Calculated properties

gaseous GeF2Br, name: bromodifluorogermyl radical by G0W0@ωB97X-D3(BJ)//ωB97X-D3(BJ) (remark: not checked against measurements) -> IE of occupied level 7, numbered from the top with degenerate levels merged 15.4 eV, IE of occupied level 8, numbered from the top with degenerate levels merged 15.9 eV, IE of occupied level 9, numbered from the top with degenerate levels merged 16.1 eV, IE of occupied level 10, numbered from the top with degenerate levels merged 16.1 eV, IE of occupied level 11, numbered from the top with degenerate levels merged 16.4 eV, IE of occupied level 12, numbered from the top with degenerate levels merged 16.9 eV
otherwise H-covered Si(001)-2×1, reaction GeCl3* + H* → GeCl2* + HCl(g) (elimination from an adsorbed fragment; the group's Cl leaves with the other site's H) at the two atoms of one dimer (Si-GeCl3 and Si-H), 2.36 nm² cell by RPBE//r2SCAN+rVV10 (remark: not checked against measurements; the path ends above the lowest product, and the step's own rise may be far lower; the path's product lies well above the lowest; the saddle may be that of another motion) -> maximum rise in energy from any state to a later one on the full reaction and desorption profile 2.51 eV
theta-Al<sub>2</sub>O<sub>3</sub>, migration of the molybdenum interstitial, path: the lowest for long-range travel along one line, charge +2 by DFT (PBEsol) (remark: a rival form or path lies close; the supercell may bias an open shell's anisotropy; not checked against measurements) -> lowest principal value of the elastic dipole difference, saddle point minus orientation-averaged ground state (positive = expansive) -27.7 eV, intermediate principal value of the saddle-point elastic dipole tensor relative to the orientation-averaged ground state (positive = expansive) 8.9 eV, largest principal value of the saddle-point elastic dipole tensor relative to the orientationally averaged ground-state dipole tensor (positive for lattice expansion) 24.6 eV
amorphous In-Ga-O with In:Ga = 1:1, O atom (bonded to 1 In and 2 Ga; 1.54 Å from the defect) at interstitial H (charge -1; as a hydroxyl; nearest metals Ga at 2.3 Å, In at 2.6 Å, In at 2.7 Å, Ga at 2.7 Å and Ga at 2.7 Å) by r2SCAN meta-GGA (remark: not checked against measurements; a learned potential made the glass; metals trap two of the electrons, and in HSE06 such forms are almost never as stable as charge +1; includes a lasting rearrangement of the glass; without the cell's charged background, about 0.2 eV higher per unit of positive charge; with the core hole its sign may differ) -> initial-state oxygen 1s core-electron binding energy minus its mean value in the film without defects -0.31 eV, O 1s binding energy shift in the initial-state approximation, relative to the same atom without the defect 0.17 eV
zinc-blende InSb (space group F-43m), Cd on In's site by HSE06 hybrid DFT -> minimum Cd–Sb interatomic distance in charge state -1 2.79 Å, off-center distance of the Cd dopant, charge state -1 0.01 Å
α-cristobalite SiO2(101) with 4.9 single silanols per nm², reaction O-P(NMe2)2* + H2O → O-P(NMe2)(OH)* + HNMe2 (co-reactant's ligand exchange; following O-H* + P(NMe2)3 → O-P(NMe2)2* + HNMe2; the grafted P is bonded to one O of the surface), 1.63 nm² cell by HSE06-D3(BJ)//r2SCAN+rVV10 -> lowest unoccupied orbital energy of the slab on the vacuum scale after the step, once any gaseous product has left -0.93 eV
amorphous In-Ga-Zn-O (In:Ga:Zn = 1:2:1), O atom (bonded to 1 In, 1 Ga and 1 Zn; 3.17 Å from the defect) at an O vacancy (charge +2; the missing O was bonded to 2 Ga and 1 Zn; nearest metals Zn at 2.1 Å, Ga at 2.3 Å, Ga at 2.9 Å, Ga at 3.0 Å and Zn at 3.7 Å) by r2SCAN meta-GGA (remark: such values missed their lab check; a learned potential made the glass; the sign means little, as η is near 1) -> ¹⁷O NMR quadrupolar coupling parameter C_Q -4.99 MHz, electric field gradient asymmetry parameter 0.94
cubic O<sub>3</sub>Y<sub>2</sub> (space group Ia-3), point defect Co<sub>Y</sub>, on the Y site with 6 O neighbours at a mean 2.28 Å, net spin 3 μB at charge -1 and 2 μB at charge -2, in a metastable form at charge -1 by HSE06 hybrid DFT (remark: a real capture probably passes through an excited state; one vibration describes it poorly; the host also self-traps holes; such barriers missed their lab check, and real ones can be far lower) -> Marcus activation energy for hole capture by the defect in charge state -2 1.94 eV
SiH3SiH2 adsorbed on Mo(321) precovered with 10.8 F per nm², 1.11 nm² cell by RPBE//rev-vdW-DF2 (remark: the same calculation in rev-vdW-DF2 missed its lab check on clean surfaces; an adsorbed state may be short-lived) -> formation energy relative to SiH<sub>4</sub>(g) and H<sub>2</sub>(g) 0.16 eV
amorphous In-Ga-Zn-O (In:Ga:Zn = 2:1:3), O atom (neighbours Zn at 1.94 Å (which has 5 O), Zn at 1.94 Å (4 O), In at 2.15 Å (6 O), In at 2.28 Å (5 O)), defect-free, quenched sample 4, 1 eV broadening, energy scale calibrated to ZnO's measured peak by r2SCAN with a full core hole (remark: such values missed their lab check; a learned potential made the glass) -> O K-edge absorption threshold (taken at a cross-section of 0.25 Mb) 531.87 eV, O K-edge XAS centroid (528–548 eV) 538.57 eV, E<sub>peak</sub> (O K-edge XAS, peak 1 of 2) 533.3 eV, energy of the 2nd of 2 peaks in the O K-edge XANES 537.4 eV
monoclinic O<sub>2</sub>Zr, point defect Mn<sub>Zr</sub>, net spin 1 μB at charge +2 and 2 μB at charge +1 by HISS (remark: the spin is unsure; may be a broken-symmetry spin state; such values missed their lab check) -> emission linewidth at 0 K for electron capture by the +2 charge state 0.58 eV
fluorinated monoclinic HfO2(-111), with 18.3 F per nm², reaction Hf(acac)* + F* + Sn(acac)2(g) → Hf(acac)2* + SnF(acac)(g) at a top Hf atom (originally bonded to 6 F; already out on the surface, 6.3 Å from its lattice site), in a rebuilt form of the surface, 1.31 nm² cell by r2SCAN+rVV10 (remark: not checked against measurements; the surface has many rebuilt forms, and lower ones may exist; the surface is metastable, as it has a lower form) -> energy of reaction for ligand uptake -0.99 eV
substitutional nitrogen (N_O) with additional fluorine near the a-SiO<sub>2</sub>/a-InGaZnO<sub>4</sub> heterointerface, 1.3 Å into the amorphous InGaZnO4 from interface 1 by r2SCAN meta-GGA (remark: one site in one model; one charge is only metastable; includes a wider rearrangement of the stack; an unsure charge correction; its depth differs with its charge; the same calculation in HSE06 missed its lab check) -> +5/+4 trap level above the valence band edge of amorphous InGaZnO<sub>4</sub> -1.02 eV
Ti replacing Ta in the TiN(001) / a-Ta<sub>2</sub>O<sub>5</sub> / TiN(001) stack with 5.2 O atoms per nm² in excess, 2.6 Å from the electrode's outer plane at interface 1, at a site bonded to 1 N + 6 O, 8.6×10¹³ per cm² by HSE06 hybrid DFT (remark: one site in one model) -> Bader electron transfer from the defect to the electrode -0.35, Bader charge on Ti 2.40 e
lone Zr atom on a substrate-free pristine 1T-HfSe<sub>2</sub> single layer by RPBE on r2SCAN+rVV10 geometries (remark: not checked against measurements; assumes that the spin changes freely) -> cross-layer diffusion barrier starting at the landing site 1.87 eV
aqueous [WOCl(OH)<sub>3</sub>(H<sub>2</sub>O)]⁻ ion, distorted octahedral, doublet by ωB97M-V/SMD//B3LYP-D4 with no outer waters -> Wiberg bond index (WBI) between W and Cl 0.54, W–oxo bond order (Wiberg) 1.73, minimum W–OH Wiberg bond order 0.66, maximum tungsten–hydroxide bond order (Wiberg) 0.70, WBI for the W–O<sub>water</sub> bond 0.15